Simulation summary

* 4-layer stack of WSi2N4 in AbBcBbA CaAbAaC AbBcBbA BcCaCcB stacking, sites labeled bottom to top, uppercase for anions and lowercase for cations: HSE06 on r²SCAN+rVV10 geometries (remark: not checked against measurements) ΔV (electrostatic potential averaged over atomic sites, layer 2 − layer 1, counted from the bottom) -119.9 mV, ΔV (electrostatic potential averaged over atomic sites, layer 3 − layer 2, counted from the bottom) 126.5 mV, ΔV (electrostatic potential averaged over atomic sites, layer 4 − layer 3, counted from the bottom) 123.1 mV